First-principles data

At the r2SCAN+rVV10 level, a surface Co atom (bonded to 7 Si, and to C of the adsorbate; 0.5 Å below the adsorbate-free surface's top heavy atom) beside reacted CF2 (split into CF (on Co and Si) and F (on Si)) on bare CoSi₂(111) slab whose topmost trilayer is Si–Co–Si (adsorption density 0.91 nm⁻²) (remark: other products may be lower) shows a shortest Co–Si bond length of 2.29 Å, a largest bond length d(Co–Si) of 2.49 Å and a Co(surface)-C(adsorbate) bond distance of 2.04 Å.